First-principles data

compound & space group & system & theory & remark & result & observed \\
\hline
Ca2ZrTiO6 & P4/mmm & - & DFT-PBEsol & doubtful & orientationally averaged effective hole mass (harmonic average) 1.269 m0 & - \\
ferroelectric LiNbO3 & - & biaxially strained by -0.75% in the (0001) plane & SCAN & - & orientationally averaged effective hole mass (harmonic average) 1.859 m0 & - \\
HfTiZr2O8 & P-42m & +3% [001] uniaxial strain, lateral dimensions fixed & DFT-PBE & doubtful & orientationally averaged effective hole mass (harmonic average) 2.886 m0 & - \\
ordered Ge0.75Si0.25O2 & P2/m & - & DFT-PBEsol & - & orientationally averaged effective hole mass (harmonic average) 1.282 m0 & - \\
hexagonal BN & - & uniaxially strained by -1% along [1-100] & r2SCAN+rVV10 & doubtful & orientationally averaged effective hole mass (harmonic average) 0.982 m0 & - \\
In2Ga5As7 & P1 & - & DFT-r2SCAN & - & orientationally averaged effective hole mass (harmonic average) 0.086 m0 & - \\
Si3CO8 & C2/m & - & DFT-PBE & - & orientationally averaged effective hole mass (harmonic average) 1.586 m0 & - \\
Tl3Cu5O4 & Cm & - & PBE+D3(BJ) & - & orientationally averaged effective hole mass (harmonic average) 0.521 m0 & - \\
rhombohedral BiFeO3 & R3c & - & DFT-PBE & doubtful: the k-points may have missed a band edge, or a crossing of bands & orientationally averaged effective hole mass (harmonic average) 3.191 m0 & - \\
YGe2TaO8 & I-4m2 & - & DFT-PBE & - & orientationally averaged effective hole mass (harmonic average) 2.734 m0 & - \\
MgZnBr4 & Cmmm & - & DFT-r2SCAN & - & orientationally averaged effective hole mass (harmonic average) 1.352 m0 & - \\
Zn2HfSiO6 & R3 & - & vdW-DF & - & orientationally averaged effective hole mass (harmonic average) 1.447 m0 & - \\
ScYAl2O6 & P-3m1 & under an applied pressure of 2.5 GPa & DFT (LDA) & - & orientationally averaged effective hole mass (harmonic average) 1.099 m0 & - \\
Ge2Sc2Se5 & P-3m1 & - & DFT (LDA) & - & orientationally averaged effective hole mass (harmonic average) 0.766 m0 & - \\
Sn3S4Se2 & - & 2D sheet & DFT-PBEsol & - & orientationally averaged effective hole mass (harmonic average) 0.473 m0 & - \\
Sr2HfSnO6 & P4/m & - & DFT-PBEsol & - & orientationally averaged effective hole mass (harmonic average) 1.103 m0 & - \\
ZnInGaTe4 & C2 & biaxially strained by +1.5% in the (001) plane & LAK & - & orientationally averaged effective hole mass (harmonic average) 0.271 m0 & - \\
Mg4HfTiO8 & C2/m & - & rVV10 & doubtful & orientationally averaged effective hole mass (harmonic average) 1.815 m0 & - \\
K3Ta2NbO9 & P4/mmm & - & DFT-PBEsol & doubtful & orientationally averaged effective hole mass (harmonic average) 1.434 m0 & - \\
Al3PAs2 & P3m1 & - & DFT-PBE & - & orientationally averaged effective hole mass (harmonic average) 0.266 m0; arithmetic mean of the Voigt and Reuss shear moduli 42.12 GPa; E_Hill 105.8 GPa; elastic constant C11 135.9 GPa; elastic constant C12 44.32 GPa & - \\
Al4B3P7 & Cm & -0.5% biaxial strain in the (001) plane & PBE+D3 & - & orientationally averaged effective hole mass (harmonic average) 0.357 m0 & - \\
ordered Ge0.25Si0.75O2 & Pmmm & uniaxially strained by -1.5% along [001] & SCAN & - & orientationally averaged effective hole mass (harmonic average) 1.248 m0 & - \\
LiPS3 & C2/m & - & DFT-PBE & doubtful & orientationally averaged effective hole mass (harmonic average) 1.130 m0 & - \\
alpha-quartz SiO2 & P3221 & under an applied pressure of 1.5 GPa & GLLB-SC & doubtful & orientationally averaged effective hole mass (harmonic average) 3.296 m0 & - \\
hexagonal diamond Si & - & - & optB86b-vdW & - & orientationally averaged effective hole mass (harmonic average) 0.266 m0 & Si (Fd-3m): hole mass = 0.5 m_e (single effective mass) \\
InGa2Al2As5 & Cm & uniaxially strained by +2% along [010] & DFT-PBEsol & - & orientationally averaged effective hole mass (harmonic average) 0.092 m0; elastic strain energy 3.118 meV per atom; tension-positive uniaxial stress 1.862 GPa & - \\
CaCdF4 & P4/mmm & biaxially strained by +0.8% in the (100) plane & DFT-PBE & - & orientationally averaged effective hole mass (harmonic average) 2.035 m0; elastic strain energy 0.564 meV per atom; average of the two in-plane principal stresses (tension taken as positive) 0.972 GPa & - \\
Tl2CO3 & C2/m & biaxially strained by +1.5% in the (010) plane & DFT-PBEsol & - & orientationally averaged effective hole mass (harmonic average) 2.112 m0; elastic strain energy 0.662 meV per atom; average of the two in-plane principal stresses (tension taken as positive) 0.638 GPa & - \\
I-AuBr & - & biaxially strained by -1.5% in the (001) plane & optB88-vdW & - & orientationally averaged effective hole mass (harmonic average) 0.483 m0; elastic strain energy 0.950 meV per atom; average of the two in-plane principal stresses (tension taken as positive) -0.356 GPa & - \\
orthorhombic MgSiN2 & Pna21 & (001) biaxial strain, ε∥ = +1.6%, ε⊥ = 0 & mBJ & - & orientationally averaged effective hole mass (harmonic average) 1.652 m0 & - \\
rutile (TiO2) & - & -2.4% [001] uniaxial strain, lateral dimensions fixed & GFN1-xTB (tight binding) & - & orientationally averaged effective hole mass (harmonic average) 0.893 m0; elastic strain energy 5.820 meV per atom; tension-positive uniaxial stress -8.700 GPa & unstrained TiO2 (anatase, I41/amd): hole mass = 0.8 m_e (298 K) \\
cuprite (Cu2O) & - & - & r2SCAN+D4 & - & orientationally averaged effective hole mass (harmonic average) 0.493 m0 & hole mass = 0.58 m_e (cyclotron resonance) \\